Simulation summary

Q: What does HSE06 hybrid DFT give for CaPt2TiY (I-4m2, no. 119)?
A: The bulk modulus B is 96 GPa.